Calculated properties

DFT-HSE06 run on Cs2HfBr6 in R-3m (remark: doubtful: it includes the strain energy of another functional's geometry) finished: E_form = -1.9 eV per atom [expt.: Cs2HfBr6 (Fm-3m): formation enthalpy = -1793 kJ/mol, or -2.065 eV/atom (298 K)]
SevenNet-0 (machine-learned potential) run on ordered Al0.75Ga0.25P0.25As0.25Sb0.5 in Amm2 finished: E_form = -0.3 eV per atom
DFT-PBEsol run on TaCu3 in Pm-3m finished: E_form = 0.4 eV per atom
DFT-PBEsol run on YGaSi2 in P4/mmm finished: E_form = -0.4 eV per atom
DFT-r2SCAN run on CaIrAg in Imma finished: E_form = -0.3 eV per atom
RPA@r2SCAN run on aluminum selenide in Cc finished: E_form = -1.1 eV per atom [expt.: formation enthalpy = -566.9 kJ/mol (monoclinic, 298.15 K)]
r2SCAN+rVV10 run on ordered Hf0.5Ti0.5Ni3 in Cmmm finished: E_form = -0.4 eV per atom
RPA@r2SCAN run on YAgS2 in P3m1 finished: E_form = -1.6 eV per atom
SOGGA run on BeHg3Te2S2 in Cmm2 finished: E_form = -0.2 eV per atom
optB86b-vdW run on LuHAt2 in P63/mmc (remark: doubtful: it includes the strain energy of another functional's geometry) finished: E_form = -1.1 eV per atom
optB88-vdW run on MgRuGa in Cmcm (remark: doubtful: it includes the strain energy of another functional's geometry) finished: E_form = -0.2 eV per atom
DFT-PBEsol run on CaAgI2Br in C2 finished: E_form = -1.3 eV per atom
MS2 run on ordered Hg0.5Zn0.5Se in I-42d (remark: doubtful: it includes the strain energy of another functional's geometry) finished: E_form = -0.4 eV per atom
DFT-PBEsol run on ordered Al0.25In0.75P0.5Sb0.5 in Cm finished: E_form = -0.2 eV per atom
DFT-r2SCAN run on Zr4CN3 in Pmmm finished: E_form = -1.8 eV per atom
DFT-PBEsol run on Zr2RuRh in Fm-3m finished: E_form = -0.7 eV per atom
DFT-PBEsol run on ordered CoSi1.5Ge0.5 in Pn-3m finished: E_form = -0.5 eV per atom
DFT-r2SCAN run on Mg2HfTaN4 in P2/m finished: E_form = -1.5 eV per atom
SG4 run on Au3InSb2 in I4/mmm finished: E_form = -0.1 eV per atom
SevenNet-l3i5+D3(BJ) (machine-learned potential) run on LiAg3ZrSe4 in P-43m finished: E_form = -0.6 eV per atom
r2SCAN+D3(BJ) run on ordered YHf0.5Ti0.5NO2 in C2 finished: E_form = -3.1 eV per atom
DFT-r2SCAN run on MgNi2Ga in P4/mmm finished: E_form = -0.3 eV per atom
DFT-r2SCAN run on ordered InP0.2Sb0.8 in I-4 finished: E_form = -0.3 eV per atom
DFT (LDA) run on CuSnAs in P63mc finished: E_form = 0.1 eV per atom